First-principles data

| formula | system | method | remark | E_surf (mean of both faces, relative to the crystal and free HF and H2O at 0 K) [J m⁻²] | E_form referenced to monoclinic P21/c bulk and free molecular HF and H2O at 0 K [meV per cation] | reaction energy ΔEr of the pristine film with HF, releasing H2O, per O replaced by 2 F (negative if favourable) [eV] | size of the vacuum-level shift from one face to the other [eV] |
|---|---|---|---|---|---|---|---|
| a free-standing (101) film of 5 cation layers cut from tetragonal (P42/nmc) ZrO2 | indexed on a 3.6 × 3.6 × 5.2 Å cell, with 4 × (O replaced by 2 F) on each face per 45 Å² cell | PBEsol on r2SCAN+rVV10 geometries | not checked against measurements; it may have no barrier to the lower form; only metastable | -0.75 | -134.3 | -1.378 | 0.00 |